[PBEsol] LaO3Y [P3m1, trigonal], neutral La interstitial (La_i), 30 atoms per supercell (remark: doubtful): net spin moment of the cell = 0.100 μB, largest spin moment on one atom = 0.021 μB
[PBE] Al2Ga3InN6 [P3m1, trigonal], Ge at the N position (Ge_N) (site 3 of 6), site fraction 1/18 (remark: doubtful: the moment doesn't fit the electron count, so bands are partly filled on this k-mesh): net spin moment of the cell = 0.626 μB, largest spin moment on one atom = 0.132 μB
[WC] Bi2O2Se [I4/mmm], Sb substituting for Se, 1 in 5 (remark: doubtful): net spin moment of the cell = 0.921 μB, largest spin moment on one atom = 0.328 μB
[PBEsol] HfO8Ti2Zr [Pmm2, orthorhombic], P at the O position (P_O) (site 4 of 8), site fraction 1/16: net spin moment of the cell = 1 μB, largest spin moment on one atom = 0.335 μB
[mBJ] wurtzite AlN [P63mc], Ge substituting for Al, 1 in 18: net spin moment of the cell = 1 μB, largest spin moment on one atom = 0.226 μB
[PBE] Al2O6PbSn [R3, rhombohedral], neutral vacancy on the Al sublattice (V_Al) (site 2 of 2), 40 atoms per supercell (remark: doubtful: the moment doesn't fit the electron count, so bands are partly filled on this k-mesh): net spin moment of the cell = 0.788 μB, largest spin moment on one atom = 0.146 μB
[HSE06] Ga4SeTe3 [P3m1, trigonal], neutral antisite Ga on the Te sublattice (Ga_Te) (site 1 of 3), (0001)-oriented, in-plane biaxial strain of +2.25%, supercell size 32 atoms: net spin moment of the cell = 0.994 μB, largest spin moment on one atom = 0.183 μB
[HSE06] wurtzite AlAs, O at the As position (O_As), site fraction 1/24 (remark: doubtful): net spin moment of the cell = 1 μB
[mBJ] HfTi3O8 [Immm], Nb substituting for Ti (site 2 of 2), 16.7% Nb (remark: doubtful: the moment doesn't fit the electron count, so bands are partly filled on this k-mesh): net spin moment of the cell = 0.601 μB, largest spin moment on one atom = 0.242 μB
[r2SCAN] LiNaNb2O6 [R3, rhombohedral], Ti at the Nb position (Ti_Nb) (site 1 of 2), dopant: Ti, 25%: net spin moment of the cell = 1 μB, largest spin moment on one atom = 0.172 μB
[SCAN] GaInN2 [P3m1, trigonal], neutral Ga interstitial (Ga_i), 48 atoms per supercell (remark: doubtful: the moment doesn't fit the electron count, so bands are partly filled on this k-mesh): net spin moment of the cell = 0.875 μB, largest spin moment on one atom = 0.128 μB
[LDA] LiRbS [P4/nmm, tetragonal], Sb at the S position (Sb_S), site fraction 1/8: net spin moment of the cell = 1 μB, largest spin moment on one atom = 0.249 μB
[PBEsol] MgSe2Zn [P3m1, trigonal], neutral vacancy on the Mg sublattice (V_Mg), 36 atoms per supercell (remark: doubtful: the moment doesn't fit the electron count, so bands are partly filled on this k-mesh): net spin moment of the cell = 1.035 μB, largest spin moment on one atom = 0.143 μB
[PBEsol] thiogallate-type Al2CdS4, neutral vacancy on the Al sublattice (V_Al) (site 2 of 2), 35 atoms per supercell: net spin moment of the cell = 3 μB, largest spin moment on one atom = 0.353 μB
[revPBE] HgZnSeSO8 [Pm], N substituting for O (site 2 of 6), 1 in 16: net spin moment of the cell = 1 μB, largest spin moment on one atom = 0.311 μB
[PBE] GeN8Si5 [Pm, monoclinic], neutral vacancy on the N sublattice (V_N) (site 2 of 8), 28 atoms per supercell (remark: doubtful): net spin moment of the cell = 1 μB